## wurtzite AlN (P63mc), B on Al's site next to Mg on Al's site, charge +1, spin 1, about Cs symmetry, nucleus: Al with 4 N at 1.87 to 1.91 Å, 5.88 Å from the atom with the most spin, mean of 2 alike
DD-PBE0 on HSE06 geometries results
remark: the isotropic part lacks core polarization
²⁷Al Fermi contact coupling A$_{iso}$: -12.6 MHz
b(²⁷Al) = (A$_∥$ − A$_{iso}$)/2: 0.48 MHz

## an O vacancy near the interface of orthorhombic HfO2(100) on amorphous Al2O3, 4.2 Å into the amorphous Al2O3 from interface 1, at a site bonded to 3 Al
HSE results
remark: one site in one model; not converged with the cell's size; a lower structure may be missing; this method missed its lab check
position of the +2/0 level above the valence-band top of orthorhombic HfO$_2$: 3.76 eV
ε(+2/0) below the CBM of orthorhombic HfO$_2$: 2.27 eV
(+2/0) charge transition level above the VBM of amorphous Al$_2$O$_3$: 3.31 eV
separation between the amorphous Al$_2$O$_3$ conduction-band edge and the +2/0 trap level, E$_C$ − E$_t$: 2.13 eV

## diffusion of the interstitial H along the coincidence interface of Si-terminated CoSi2(111) with Ta-terminated WC-type TaN(0001), 7:12 coincidence cell, rotation angle 10.9°, TaN strained by -2.2% and -2.2%
r²SCAN results
remark: this method missed its lab check; an idealized interface
energy change on moving the defect from bulk CoSi$_2$ to the boundary (negative if energetically favourable): -1.26 eV

## one adsorbed Zn atom on an Ru(0001) substrate
GGA-PBEsol results
remark: the same calculation in r2SCAN+rVV10 missed its lab check on barriers
lowest hopping diffusion barrier: 0.099 eV

## one adsorbed Al atom at a B-type step (triangular microfacet) of Al(111) with an alternating Al–Ti step edge
transition-state theory on PBEsol results
remark: the same calculation in r2SCAN+rVV10 missed its lab check on barriers; the added element's arrangement is assumed; the prefactor is assumed, and may be tenfold off; only a scale, as the barrier is under 3 kT
k$_{ex}$,down per path (T = 25 °C): 2.9e+12 s⁻¹
k$_{ex}$,down per path (T = 100 °C): 2.9e+12 s⁻¹
k$_{ex}$,down per path (T = 250 °C): 2.9e+12 s⁻¹
k$_{ex}$,down per path (T = 400 °C): 2.9e+12 s⁻¹

## Co_i in amorphous Nb$_2$O$_5$, net charge +3, Fermi energy at midgap, cell average over ground-state sites
PBEsol on r²SCAN geometries results
remark: not checked against measurements; a learned potential made the glass; the glass settled further in some cells; this method may prefer other sites
solution energy referenced to bulk Co: -0.64 eV
solution energy relative to an isolated Co atom: -6.46 eV

## amorphous In-Ga-Zn oxide (In:Ga:Zn = 5:1:3), O atom (bonded to 3 In and 1 Ga; to 2 In and 1 Ga without the defect; 3.03 Å from the defect) at interstitial H (charge -1; as H on metal; nearest metals Zn at 1.7 Å, In at 1.9 Å, Zn at 2.5 Å, Ga at 2.9 Å and In at 3.2 Å)
HSE06 on r²SCAN geometries results
remark: such values missed their lab check; a learned potential made the glass; usually not the lowest form at this charge
electric quadrupole coupling constant C_Q of the O-17 nucleus: 4.09 MHz

## TaN (tantalum nitride) (Fm$\bar{3}$m, No. 225), cleavage along the (100) plane, cleaved between atomic layers 2.20 Å apart, each surface terminated by both Ta and N
RPBE on rescaled r²SCAN geometries results
remark: not checked against measurements; may be of another magnetic state; in r2SCAN the structure is unstable, or nearly so, even before it's strained; the slab has begun to turn into another phase
rigid W$_{sep}$ (both faces together, unrelaxed): 2.93 J/m²

## Pd diffusion along the Σ5 (310)[001] symmetric tilt grain boundary in fcc Rh
GGA-PBEsol results
remark: the same calculation in r2SCAN missed its lab check; may depend on the cell's width
Pd interstitial/interstitialcy migration energy, [001] direction: 0.58 eV
Pd interstitial/interstitialcy migration energy, [1$\bar{3}$0] direction: 0.73 eV

## β-Si$_3$N$_4$(0001) with respective NH$_2$ and NH surface densities of 6.0 and 6.0 nm⁻², reaction Ga-N-H* + BCl3 → Ga-N-BCl2* + HCl (next cycle's ligand exchange; following N-H* + GaMe3 → N-GaMe2* + CH4 and then N-GaMe2* + NH3 → N-GaMe(NH2)* + CH4 and then N-GaMe(NH2)* + NH3 → N-Ga(NH2)2* + CH4; the grafted Ga is bonded to one N and one NH2 of the surface), calculated in a cell of 1.50 square nanometers
transition-state theory on r²SCAN+rVV10 results
remark: this method missed its lab check on barriers; the products lie above the transition state
log10 of the rate constant (s⁻¹) for reaction from the adsorbed state at 100 °C: 1.4
log10 of the rate constant (s⁻¹) for reaction from the adsorbed state at 200 °C: 3.9
log10 of the rate constant (s⁻¹) for reaction from the adsorbed state at 300 °C: 5.6
log10 of the rate constant (s⁻¹) for reaction from the adsorbed state at 400 °C: 6.7

## W (Im-3m), free-standing 1.12 nm thick (110) film, 5 atomic layers, with 7 F atoms/nm² adsorbed in an ordered layer on the top face, 300 K, current along [1-1-1]
r²SCAN results
remark: not checked against measurements
width-normalised Sharvin conductance G$_{Sh}$/W: 13.4 G₀/nm
Sharvin conductance per unit area: 0.925 ×10¹⁵ S/m²
per-area ballistic conductance ratio (G/A)/(G/A)_bulk: 1.11
σ/σ$_{bulk}$ (same constant τ): 0.799
ballistic conductance normalised by that of the bare film for the same transport direction: 0.816

## amorphous ternary oxide containing indium and gallium in a mole ratio of 2 to 1, O atom (bonded to 3 In and 1 Ga; 2.87 Å from the defect) at an O vacancy holding two H (charge 0; as two H on metals; the missing O was bonded to 2 In and 2 Ga; nearest metals In at 1.9 Å, Ga at 2.1 Å, In at 2.1 Å, Ga at 2.9 Å and Ga at 3.4 Å)
r²SCAN results
remark: such values missed their lab check; a learned potential made the glass; includes a lasting rearrangement of the glass
electric quadrupole coupling constant C_Q of the O-17 nucleus: -2.00 MHz
quadrupolar asymmetry: 0.82

## amorphous In-Zn oxide (In:Zn = 1:1), O atom (neighbours Zn at 2.04 Å (which has 5 O), In at 2.11 Å (6 O), In at 2.18 Å (3 O), In at 2.23 Å (6 O); 3.4 Å from the defect) at an O vacancy (charge 0; the missing O was bonded to 2 In and 2 Zn; nearest metals In at 1.4 Å, Zn at 1.7 Å, In at 2.6 Å, Zn at 2.7 Å and Zn at 3.0 Å)
r²SCAN results
remark: such values missed their lab check; a learned potential made the glass; it may ionize in a larger cell
electric quadrupole coupling constant C_Q of the O-17 nucleus: 2.03 MHz
quadrupolar asymmetry: 0.35

## an O vacancy near the interface of amorphous HfO2 on amorphous SiO2, 0.6 Å into the amorphous HfO2 from interface 2, total charge 0, reaction: the O vacancy + H2 → 2 H on its cations
r²SCAN + transition-state theory with a kT/h prefactor results
remark: one path at one site in one model; not checked against measurements
log₁₀ of the forward reaction rate (s⁻¹) including zero-point energy at 125 °C: 8.1
log₁₀ of the forward reaction rate (s⁻¹) including zero-point energy at 400 °C: 10.3
log10(k$_{rev}$/s⁻¹) with zero-point energy correction at 125 °C: -13.4
log10(k$_{rev}$/s⁻¹) with zero-point energy correction at 400 °C: -2.4

## non-crystalline In–Ga–Zn oxide with [In]:[Ga]:[Zn] = 2:1:3, O atom (bonded to 2 In and 2 Ga; 2.36 Å from the defect) at interstitial H (charge -1; as a hydroxyl; nearest metals Zn at 2.3 Å, Zn at 2.4 Å, Ga at 2.7 Å, Zn at 2.9 Å and Ga at 3.0 Å)
r²SCAN results
remark: such values missed their lab check; a learned potential made the glass; it may ionize in a larger cell; metals trap two of the electrons, and in HSE06 such forms are almost never as stable as charge +1
electric quadrupole coupling constant C_Q of the O-17 nucleus: -3.67 MHz
quadrupolar asymmetry: 0.85

## reaction Cu(P(CH3)3)(acac)* → Cu(acac)* + P(CH3)3* on Al-terminated θ-CuAl2(001) precovered with 1.6 acac per nm², 1.83 nm² cell, acac: acetylacetonate
optB88-vdW//rev-vdW-DF2 results
remark: the same calculation in rev-vdW-DF2 missed its lab check on clean surfaces' barriers; the saddle has no imaginary mode on a rigid slab; the surface itself rearranges; the clean surface's value is doubtful
ΔE$_{TS}$ relative to the clean surface (gas-phase reference for both): -0.08 eV